First-principles data

At the r2SCAN with HSE06's shift level, amorphous Hf<sub>0.88</sub>Lu<sub>0.12</sub>O<sub>0.78</sub>N<sub>0.78</sub> (remark: a learned potential made the glass) shows a computed Tauc gap of 3.30 eV and a refractive index at 633 nm of 2.459. According to r2SCAN with HSE06's shift, amorphous Si79P21 oxide (remark: a learned potential made the glass) has a computed Tauc gap of 7.88 eV and a refractive index at 633 nm of 1.495.